In4Sn5 [I4/mmm], Ga dopant on a Sn site (next to 8 In and 4 Sn), 1 out of 15
functional: r2SCAN
unit-cell parameter a: 10.08 Å
lattice constant c: 4.720 Å
doped-site bond distance d_avg, averaged over the 12 nearest neighbours: 3.301 Å
volume change per atom: -1.193 %

CdMn2Br6 [P-31m], sheet, 1 layer
functional: rVV10
remark: doubtful
directionally averaged hole effective mass (harmonic mean): 1.047 m_e